Simulation summary

When W2MoCrN4 in P3m1 is calculated with PET-OMat-S (machine-learned potential), the lowest optical phonon at the zone centre (negative if imaginary) is 46.07 cm⁻¹.